Computed values

With LDA, we obtain for Ga₂Al₃NP₄ (P1, No. 1) (remark: doubtful: it includes the strain energy of another functional's geometry) an energy of mixing from Al5NP4 and Ga5NP4 in the I-4 structure of -22.04 meV/atom.
Calculations on Ga₄AlNP₄ (P1, No. 1) with HSE yield an energy of mixing from Al5NP4 and Ga5NP4 in the I-4 structure of -7.109 meV/atom.